Computed values

- MoCu2Al in P63/mmc: r²SCAN crystal density 7.561 g cm⁻³, average nearest-neighbor distance 2.479 angstrom, cell length a 4.054 angstrom, lattice constant c 7.717 angstrom, ⟨d⟩ from the Mo site to its 8 NNs 2.638 angstrom
- MnGa in P213, external pressure of 15 GPa: PBEsol+SOC net magnetic moment μ 1.0 Bohr magnetons per atom
- Sr2YNbO6 in C2/m: r²SCAN (remark: doubtful) me* 0.84 mₑ
- SrGaH5 in P21, constrained to the BaGaH5 lattice: HSE theoretical energy band gap 4.0 eV
- Zr3BC3 in P4/mmm: GGA-PBEsol incompressibility 212 GPa
- TiNbP2 in P-3m1, constrained to the TiWP2 lattice: PBEsol+SOC electronic density of states near the Fermi level (within about 0.2 eV) 0.639 states/eV per atom, Fermi-surface average of vF 3.451 10⁵ m/s
- Re3Si4 in I4/mmm: PET-MAD-S 1.6 (machine-learned potential) minimum optical phonon frequency ω_min at the Γ point (imaginary modes negative) 78.30 cm^-1
- PtNi3Se6 in R3: GGA-PBEsol incompressibility 115 GPa